Computed values

rhombohedral CuInSnGeO6 in R3, No. 146 / SCAN (remark: doubtful: it includes the strain energy of another functional's geometry) / energy of mixing from CuInSn2O6 and CuInGe2O6 in the R3 structure: 35.07 meV/atom